Computed values

tetragonal Ir₅Ga₃B₂ (P4/mbm) was studied in r²SCAN, where its formation energy equals -0.25 eV per atom.
Within HSE06, trigonal ZrBrCl (P3̄m1) is found to have a calculated least direct gap of 1.95 eV.
Within r2SCAN+rVV10, monoclinic WO₂Cl₂ (Cc) is found to have a magnetic moment of 0.00 μB per atom.
GaAs-based alloy (GaSb fraction: 50%, dopant: Zn, doping level: 10^19.3/cm³, growth temp.: 550 °C, anion share: 0.3) was studied in r2SCAN, where its log10 of the holes per cm³ equals 19.30, its acceptor level equals 0.0164 eV, its log10 of the solubility per cm³ equals 20.32 and its supersaturation equals -0.421 eV.
Within LDA against the same mixture, orthorhombic BeUO₄ (Cmcm) (compare: mixture) is found to have an energy in LDA above the mixture of its competing phases of 78 meV per atom.
In the lab, PbO2 (P42/mnm) shows a cohesive energy of 3.354 eV per atom (298.15 K, atomisation enthalpy at 298 K). In the lab, PbO2 (tetragonal, P42/mnm) shows a density of 9375 kg/m³, or 9.375 g/cm³ (293 K). Within PBE, cubic PbO₂ (Fm3̄m) is found to have a density of 10.05 g/cm³, an energy above competing phases of 110 meV/atom, a cohesive energy of 3.75 eV/atom and a states at Fermi level of 0.20 per eV per atom.
tetragonal CuGa₅Se₈ (P4̄2m) was studied in DD-r2SCANH with spin-orbit coupling, where its calculated band gap equals 1.64 eV.
orthorhombic Mn₅Fe₁₃Ga₇Ge₃ (Pmm2) was studied in r²SCAN, where its formation energy equals -0.11 eV per atom.
CH₂Cl₂ as modeled was studied in the DFT code (rVV10), where its lattice energy equals 53.8 kJ/mol, its molar volume equals 45.9 cm³/mol and its density equals 1.85 g/cm³.
Within optB86b-vdW, monoclinic PbOF(1 1 1̄) (P2/c) (remark: may be polar) is found to have a surface energy of 0.56 J/m².
tetragonal ErNiBC (P4/nmm) was studied in r²SCAN, where its formation energy equals -0.65 eV per atom.
Within r2SCAN+rVV10, monoclinic Tl₂MgO₂Cl₄(0 0 1) (C2/m) is found to have a surface energy of 0.12 J/m².